DFT results

[r2SCAN] trigonal LaScCu2Si2 (P-3m1): absorptive part of the interband relative permittivity at 0.5 eV = 32, absorptive part of the interband relative permittivity at 0.75 eV = 26, absorptive part of the interband relative permittivity at 1 eV = 23, absorptive part of the interband relative permittivity at 1.25 eV = 18, absorptive part of the interband relative permittivity at 1.5 eV = 17, absorptive part of the interband relative permittivity at 2 eV = 17
[r2SCAN] monoclinic Cu3Ag (P21/m): absorptive part of the interband relative permittivity at 3 eV = 6.1, absorptive part of the interband relative permittivity at 5 eV = 5.0
[r2SCAN] Ta3Mo8 (C2/m): absorptive part of the interband relative permittivity at 3 eV = 23, absorptive part of the interband relative permittivity at 5 eV = 21
[r2SCAN] La3Pd2Zn2Si4 (Immm): absorptive part of the interband relative permittivity at 0.5 eV = 47, absorptive part of the interband relative permittivity at 0.75 eV = 37, absorptive part of the interband relative permittivity at 1 eV = 27, absorptive part of the interband relative permittivity at 1.25 eV = 21, absorptive part of the interband relative permittivity at 1.5 eV = 16, absorptive part of the interband relative permittivity at 2 eV = 17
[r2SCAN] tetragonal SrCu4As3 (P4/mmm): absorptive part of the interband relative permittivity at 3 eV = 11, absorptive part of the interband relative permittivity at 5 eV = 8.0
[r2SCAN] orthorhombic YGe (Pnma): absorptive part of the interband relative permittivity at 3 eV = 17, absorptive part of the interband relative permittivity at 5 eV = 12
[r2SCAN] monoclinic Ag2AuGe (C2/c): absorptive part of the interband relative permittivity at 3 eV = 7.8, absorptive part of the interband relative permittivity at 5 eV = 5.0
[r2SCAN] orthorhombic CoNi3Si2 (Ibam): absorptive part of the interband relative permittivity at 3 eV = 13, absorptive part of the interband relative permittivity at 5 eV = 11
[r2SCAN] Pd2Cu2P (Ccc2): absorptive part of the interband relative permittivity at 0.5 eV = 45, absorptive part of the interband relative permittivity at 0.75 eV = 40, absorptive part of the interband relative permittivity at 1 eV = 28, absorptive part of the interband relative permittivity at 1.25 eV = 21, absorptive part of the interband relative permittivity at 1.5 eV = 14, absorptive part of the interband relative permittivity at 2 eV = 18
[r²SCAN+rVV10] BaSbP (P21/m): absorptive part of the interband relative permittivity at 0.5 eV = 33, absorptive part of the interband relative permittivity at 0.75 eV = 17, absorptive part of the interband relative permittivity at 1 eV = 10, absorptive part of the interband relative permittivity at 1.25 eV = 11, absorptive part of the interband relative permittivity at 1.5 eV = 23, absorptive part of the interband relative permittivity at 2 eV = 11
[r²SCAN+rVV10] orthorhombic SrZnSb2 (Pnma): absorptive part of the interband relative permittivity at 0.5 eV = 33, absorptive part of the interband relative permittivity at 0.75 eV = 29, absorptive part of the interband relative permittivity at 1 eV = 18, absorptive part of the interband relative permittivity at 1.25 eV = 17, absorptive part of the interband relative permittivity at 1.5 eV = 21, absorptive part of the interband relative permittivity at 2 eV = 8.7
[r2SCAN] orthorhombic PdGe4 (Ccce): absorptive part of the interband relative permittivity at 3 eV = 21, absorptive part of the interband relative permittivity at 5 eV = 7.3
[r2SCAN] cubic TiCoPtGa (F-43m): absorptive part of the interband relative permittivity at 0.5 eV = 0.02, absorptive part of the interband relative permittivity at 0.75 eV = 0.23, absorptive part of the interband relative permittivity at 1 eV = 11, absorptive part of the interband relative permittivity at 1.25 eV = 27, absorptive part of the interband relative permittivity at 1.5 eV = 17, absorptive part of the interband relative permittivity at 2 eV = 20
[r2SCAN] rhombohedral SrCuAu4Al2 (R-3m): absorptive part of the interband relative permittivity at 0.5 eV = 66, absorptive part of the interband relative permittivity at 0.75 eV = 35, absorptive part of the interband relative permittivity at 1 eV = 27, absorptive part of the interband relative permittivity at 1.25 eV = 33, absorptive part of the interband relative permittivity at 1.5 eV = 26, absorptive part of the interband relative permittivity at 2 eV = 18
[r2SCAN] monoclinic Hf2Zr2C3 (C2/m): absorptive part of the interband relative permittivity at 0.5 eV = 21, absorptive part of the interband relative permittivity at 0.75 eV = 13, absorptive part of the interband relative permittivity at 1 eV = 14, absorptive part of the interband relative permittivity at 1.25 eV = 17, absorptive part of the interband relative permittivity at 1.5 eV = 17, absorptive part of the interband relative permittivity at 2 eV = 13
[r2SCAN] orthorhombic YAg7Al5 (Imm2): absorptive part of the interband relative permittivity at 3 eV = 13, absorptive part of the interband relative permittivity at 5 eV = 4.8
[r2SCAN] monoclinic BaPtSn (C2/m): absorptive part of the interband relative permittivity at 0.5 eV = 38, absorptive part of the interband relative permittivity at 0.75 eV = 26, absorptive part of the interband relative permittivity at 1 eV = 27, absorptive part of the interband relative permittivity at 1.25 eV = 19, absorptive part of the interband relative permittivity at 1.5 eV = 16, absorptive part of the interband relative permittivity at 2 eV = 11
[r2SCAN] cubic AuSbAs (P213): absorptive part of the interband relative permittivity at 0.5 eV = 69, absorptive part of the interband relative permittivity at 0.75 eV = 36, absorptive part of the interband relative permittivity at 1 eV = 24, absorptive part of the interband relative permittivity at 1.25 eV = 26, absorptive part of the interband relative permittivity at 1.5 eV = 31, absorptive part of the interband relative permittivity at 2 eV = 30
[r2SCAN] tetragonal CaCoIrB2 (I-4m2): absorptive part of the interband relative permittivity at 0.5 eV = 69, absorptive part of the interband relative permittivity at 0.75 eV = 42, absorptive part of the interband relative permittivity at 1 eV = 31, absorptive part of the interband relative permittivity at 1.25 eV = 18, absorptive part of the interband relative permittivity at 1.5 eV = 16, absorptive part of the interband relative permittivity at 2 eV = 12
[r2SCAN] Mg8IrIn2 (Immm): absorptive part of the interband relative permittivity at 0.5 eV = 80, absorptive part of the interband relative permittivity at 0.75 eV = 40, absorptive part of the interband relative permittivity at 1 eV = 23, absorptive part of the interband relative permittivity at 1.25 eV = 18, absorptive part of the interband relative permittivity at 1.5 eV = 28, absorptive part of the interband relative permittivity at 2 eV = 30
[r2SCAN] monoclinic Ag2Zn2Al3 (C2/m): absorptive part of the interband relative permittivity at 3 eV = 13, absorptive part of the interband relative permittivity at 5 eV = 2.7
[r2SCAN] triclinic RhSi4As4 (P1): absorptive part of the interband relative permittivity at 0.5 eV = 34, absorptive part of the interband relative permittivity at 0.75 eV = 17, absorptive part of the interband relative permittivity at 1 eV = 10, absorptive part of the interband relative permittivity at 1.25 eV = 7.0, absorptive part of the interband relative permittivity at 1.5 eV = 5.1, absorptive part of the interband relative permittivity at 2 eV = 3.9
[r2SCAN] tetragonal Ca2Rh4InSb3 (P-4m2): absorptive part of the interband relative permittivity at 0.5 eV = 76, absorptive part of the interband relative permittivity at 0.75 eV = 44, absorptive part of the interband relative permittivity at 1 eV = 33, absorptive part of the interband relative permittivity at 1.25 eV = 24, absorptive part of the interband relative permittivity at 1.5 eV = 19, absorptive part of the interband relative permittivity at 2 eV = 12
[r2SCAN] monoclinic Ga4Sn (C2/m): absorptive part of the interband relative permittivity at 3 eV = 15, absorptive part of the interband relative permittivity at 5 eV = 3.3